Calculations on BiCmO$_3$ (No. 12) with DFT-HSE06 yield a calculated E$_g$ of 2.94 eV.

With DFT-r2SCAN, we obtain for Rh$_5$RuCr$_6$ (No. 71) a calculated E$_g$ of 0.00 eV.

With DFT-HSE06, we obtain for Be$_2$MgCaH$_8$ (No. 147) a calculated E$_g$ of 5.19 eV.

With DFT-HSE06, we obtain for RhPdMnS$_4$ (No. 74) a calculated E$_g$ of 0.00 eV.